Within r2SCAN+rVV10, a shorted capacitor of wurtzite AlN (0001) between Al(111) electrodes (8 cation planes thick, fcc Al strained to fit the film, abrupt single-domain model, polarized from bottom to top, with one N vacancy in the layer of cation plane 5 from the bottom, one per 58 Å², neutral cell, planes counted from the interface that the polarization points away from) (remark: not checked against measurements; an electrode reconstructed) is found to have a mean cation Bader charge in cation plane 1 of 2.40 e, a mean cation Bader charge in cation plane 2 of 2.40 e, a mean cation Bader charge in cation plane 3 of 2.40 e, a mean cation Bader charge in cation plane 4 of 2.36 e, a mean cation Bader charge in cation plane 5 of 2.19 e and a mean cation Bader charge in cation plane 6 of 2.40 e.
Within r2SCAN+rVV10, a short-circuited TiN(111)/Hf0.5Zr0.5O2(001)/TiN(111) capacitor with a polar Pca2_1 film and N-terminated electrodes (8 cation planes thick, ordered alloy, rock-salt TiN strained to fit the film, abrupt single-domain model, polarization counted from cubic fluorite, with 1/2 O added and 1/2 H added for each outermost cation at its top interface, polarized toward the top interface, planes counted from the interface that the polarization points away from) (remark: not checked against measurements; an electrode reconstructed) is found to have a mean cation Bader charge in cation plane 1 of 2.62 e, a mean cation Bader charge in cation plane 2 of 2.67 e, a mean cation Bader charge in cation plane 3 of 2.67 e, a mean cation Bader charge in cation plane 4 of 2.67 e, a mean cation Bader charge in cation plane 5 of 2.67 e and a mean cation Bader charge in cation plane 6 of 2.67 e.
a ferroelectric o-phase (Pca21) HfO2 (001) layer between two grounded Mo (110) contacts (8 cation planes thick, bcc Mo strained to fit the film, abrupt single-domain model, polarization counted from cubic fluorite, with 1/2 O added and 1/2 H added for each outermost cation at its top interface, polarized away from the top interface, planes counted from the interface that the polarization points away from) was studied in r2SCAN+rVV10 (remark: not checked against measurements), where its mean cation Bader charge in cation plane 1 equals 2.61 e, its mean cation Bader charge in cation plane 2 equals 2.66 e, its mean cation Bader charge in cation plane 3 equals 2.65 e, its mean cation Bader charge in cation plane 4 equals 2.66 e, its mean cation Bader charge in cation plane 5 equals 2.66 e and its mean cation Bader charge in cation plane 6 equals 2.66 e.
a shorted MIM capacitor with a wurtzite Al0.67Sc0.33N(0001) dielectric and Pt(111) electrodes (8 cation planes thick, ordered alloy with zigzag chains of the rarer cation, fcc Pt strained to fit the film, abrupt single-domain model, polarized from bottom to top, with one N vacancy in the outermost layer at the bottom interface, one per 55 Å², neutral cell, planes counted from the interface that the polarization points away from) was studied in r2SCAN+rVV10 (remark: not checked against measurements), where its mean cation Bader charge in cation plane 1 equals 2.20 e, its mean cation Bader charge in cation plane 2 equals 2.23 e, its mean cation Bader charge in cation plane 3 equals 2.23 e, its mean cation Bader charge in cation plane 4 equals 2.23 e, its mean cation Bader charge in cation plane 5 equals 2.23 e and its mean cation Bader charge in cation plane 6 equals 2.23 e.
a shorted capacitor of wurtzite Ga0.67Sc0.33N (0001) between Ni-ended NiAl(001) electrodes (8 cation planes thick, ordered alloy with zigzag chains of the rarer cation, CsCl-type NiAl strained to fit the film, abrupt single-domain model, planes counted from the interface that the polarization points away from) was studied in r2SCAN+rVV10 (remark: not checked against measurements), where its mean cation Bader charge in cation plane 1 equals 1.68 e, its mean cation Bader charge in cation plane 2 equals 1.69 e, its mean cation Bader charge in cation plane 3 equals 1.70 e, its mean cation Bader charge in cation plane 4 equals 1.70 e, its mean cation Bader charge in cation plane 5 equals 1.70 e and its mean cation Bader charge in cation plane 6 equals 1.70 e.
Within r2SCAN+rVV10, a shorted thin-film capacitor of wurtzite-structured Al0.67Sc0.33N(0001) with Ti-terminated TiN(111) as top and bottom electrodes (8 cation planes thick, ordered alloy with zigzag chains of the rarer cation, rock-salt TiN strained to fit the film, abrupt single-domain model, polarized from bottom to top, with one N vacancy in the outermost layer at the top interface, one per 55 Å², neutral cell, planes counted from the interface that the polarization points away from) (remark: not checked against measurements; the electrode is strained by up to 5.6%) is found to have a mean cation Bader charge in cation plane 1 of 2.15 e, a mean cation Bader charge in cation plane 2 of 2.23 e, a mean cation Bader charge in cation plane 3 of 2.23 e, a mean cation Bader charge in cation plane 4 of 2.23 e, a mean cation Bader charge in cation plane 5 of 2.23 e and a mean cation Bader charge in cation plane 6 of 2.23 e.
Within r2SCAN+rVV10, a short-circuited Pt(001)/PbTiO3(001)/Pt(001) capacitor with a tetragonal P4mm film (PbO-terminated film, 17 cation planes, fcc Pt electrodes clamped to the film lattice, abrupt monodomain model, top interface with a full layer of Ba on the outermost cation sites, polarization pointing into the top interface, layers counted from the bottom one) (remark: not checked against measurements) is found to have a mean cation Bader charge in cation plane 1 of 1.41 e, a mean cation Bader charge in cation plane 2 of 2.30 e, a mean cation Bader charge in cation plane 3 of 1.43 e, a mean cation Bader charge in cation plane 4 of 2.30 e, a mean cation Bader charge in cation plane 5 of 1.43 e and a mean cation Bader charge in cation plane 6 of 2.30 e.
Within r2SCAN+rVV10, a VN(001)/P4mm-PbZr0.5Ti0.5O3(001)/VN(001) capacitor under short-circuit boundary conditions (17 cation planes thick, ending in (Zr,Ti)O2, ordered alloy, rock-salt VN strained to fit the film, abrupt single-domain model, planes counted from the interface that the polarization points away from) (remark: not checked against measurements) is found to have a mean cation Bader charge in cation plane 1 of 2.44 e, a mean cation Bader charge in cation plane 2 of 1.41 e, a mean cation Bader charge in cation plane 3 of 2.46 e, a mean cation Bader charge in cation plane 4 of 1.40 e, a mean cation Bader charge in cation plane 5 of 2.46 e and a mean cation Bader charge in cation plane 6 of 1.40 e.
Within r2SCAN+rVV10, a ferroelectric o-phase (Pca21) ZrO2 (111) layer between two grounded Ru (0001) contacts (6 cation planes thick, hcp Ru strained to fit the film, abrupt single-domain model, polarization counted from cubic fluorite, polarized from bottom to top, with one O vacancy just under cation plane 2 from the bottom (by its place in the cubic fluorite), on a site that is fourfold in the bulk, one per 46 Å², neutral cell, planes counted from the interface that the polarization points away from) (remark: not checked against measurements; the defect may be spread over several sites) is found to have a mean cation Bader charge in cation plane 1 of 2.51 e, a mean cation Bader charge in cation plane 2 of 2.67 e, a mean cation Bader charge in cation plane 3 of 2.69 e, a mean cation Bader charge in cation plane 4 of 2.68 e, a mean cation Bader charge in cation plane 5 of 2.68 e and a mean cation Bader charge in cation plane 6 of 2.53 e.
Within r2SCAN+rVV10, a shorted MIM capacitor with a wurtzite AlN(0001) dielectric and Pt(111) electrodes (8 cation planes thick, fcc Pt strained to fit the film, abrupt single-domain model, with 1 N added for each outermost cation at its top interface, polarized toward the top interface, planes counted from the interface that the polarization points away from) (remark: not checked against measurements; an electrode reconstructed) is found to have a mean cation Bader charge in cation plane 1 of 2.40 e, a mean cation Bader charge in cation plane 2 of 2.40 e, a mean cation Bader charge in cation plane 3 of 2.40 e, a mean cation Bader charge in cation plane 4 of 2.40 e, a mean cation Bader charge in cation plane 5 of 2.40 e and a mean cation Bader charge in cation plane 6 of 2.40 e.
a shorted metal/Al0.67Sc0.33N/metal structure ((0001)-oriented wurtzite film, Ru(0001) electrodes) (8 cation planes thick, ordered alloy with zigzag chains of the rarer cation, hcp Ru strained to fit the film, abrupt single-domain model, polarized from bottom to top, with one N moved from the film's outermost layer into the electrode at the bottom interface, one per 83 Å², neutral cell, planes counted from the interface that the polarization points away from) was studied in r2SCAN+rVV10 (remark: not checked against measurements), where its mean cation Bader charge in cation plane 1 equals 2.16 e, its mean cation Bader charge in cation plane 2 equals 2.23 e, its mean cation Bader charge in cation plane 3 equals 2.23 e, its mean cation Bader charge in cation plane 4 equals 2.23 e, its mean cation Bader charge in cation plane 5 equals 2.23 e and its mean cation Bader charge in cation plane 6 equals 2.23 e.
a shorted capacitor of tetragonal (P4mm) BaTiO3 (001) on SrO-ended SrRuO3(001) and under Ag(001) (17 cation planes thick, ending in TiO2, cubic perovskite SrRuO3 and fcc Ag strained to fit the film, abrupt single-domain model, polarized away from the top interface, reached by spontaneous reversal from the opposite polarity, planes counted from the interface that the polarization points away from) was studied in r2SCAN+rVV10 (remark: not checked against measurements), where its mean cation Bader charge in cation plane 1 equals 2.21 e, its mean cation Bader charge in cation plane 2 equals 1.57 e, its mean cation Bader charge in cation plane 3 equals 2.28 e, its mean cation Bader charge in cation plane 4 equals 1.56 e, its mean cation Bader charge in cation plane 5 equals 2.29 e and its mean cation Bader charge in cation plane 6 equals 1.56 e.
Within r2SCAN+rVV10, a shorted thin-film capacitor of wurtzite-structured Zn0.67Mg0.33O(0001) with N-terminated HfN(111) as top and bottom electrodes (abrupt-interface single-domain slab with 8 cation planes, minority cations forming ordered zigzag chains, film lattice imposed in plane on NaCl-structure HfN, polarization directed toward higher plane numbers) (remark: not checked against measurements; an electrode reconstructed) is found to have a mean cation Bader charge in cation plane 1 of 1.39 e, a mean cation Bader charge in cation plane 2 of 1.40 e, a mean cation Bader charge in cation plane 3 of 1.41 e, a mean cation Bader charge in cation plane 4 of 1.41 e, a mean cation Bader charge in cation plane 5 of 1.41 e and a mean cation Bader charge in cation plane 6 of 1.41 e.